According to r²SCAN with HSE06 band edges, substitutional Te on the As site in B3 AlAs (atoms exchanged with reservoirs of the pure elements) (remark: not checked against measurements) has a formation energy (EF = Eg/2) of 0.44 eV and a preferred defect charge q with the electron chemical potential at mid-gap of 1 e.